Computed values

Within HSE06, CoCu [P3m1] (remark: doubtful: the run may have ended in a false, metastable or unconverged electronic or spin state) is found to have a DOS within ~0.4 eV of E_F of 0.336 states/eV per atom, a spin polarisation near the Fermi level of -37.23 % and a largest on-site spin moment of 2.036 μ_B. Within PBEsol, neutral antisite nickel on the palladium sublattice (next to 3 Ni and 9 Pd) in Pd4Ni [R-3m] (35-atom cell, Pd-rich) is found to have a defect formation energy of -0.01 eV. Within r2SCAN, a cadmium-for-palladium substitution in TiPdAu6 [C2/m] (1 in 4) is found to have a unit-cell parameter a of 9.000 Å, a b lattice parameter of 4.100 Å, a c of 8.340 Å, an average nearest-neighbor distance at the 12-coordinate dopant site of 2.930 Å and a relative change in mean atomic volume of 0.891 %. A beryllium-for-platinum substitution in PtTe [R-3m] (1 in 14) was studied in r2SCAN+rVV10, where its substitution energy E_sub equals 1.40 eV. Within PBEsol, HfSc2Ru2Ga [I4/mmm] is found to have an atomic volume of 16.8 A^3/atom. Within vdW-DF-cx, the (110) surface of Zr8N2O3 [C2/m] (11.0 Å film) (remark: doubtful: it includes the strain energy of another functional's geometry) is found to have a surface energy of 2.37 J m⁻². Within PET-OMat-S (machine-learned potential), a nickel-for-ruthenium substitution in Ta2RuCo5 [Cmmm] (1 in 4) is found to have a substitution energy E_sub of -0.35 eV. A sheet of ScBiSb2Se6 [Cm] (2 layers) was studied in rVV10, where its direction-averaged hole mass m_h (harmonic mean) equals 1.039 m0. Within PBEsol, YAl(001) surface [Cmcm] (8.8 Å film) is found to have a DOS within ~0.2 eV of E_F of 0.814 states/eV per atom. Within r2SCAN, Co2AgCu(11-20) surface [R3m] (7.8 Å film) is found to have an average nearest-neighbour interatomic distance of 2.420 Å, a z_max − z_min of the slab's atomic positions of 7.293 Å and a closest atom–atom distance of 2.275 Å. HfSnPtSe6 [R3] was studied in SOGGA (remark: doubtful: it includes the strain energy of another functional's geometry), where its formation energy equals -0.61 eV atom⁻¹. The (010) surface of Ag2HgSiSe3Te [Cm] (16.7 Å film) was studied in r2SCAN, where its surface energy equals 0.25 J m⁻².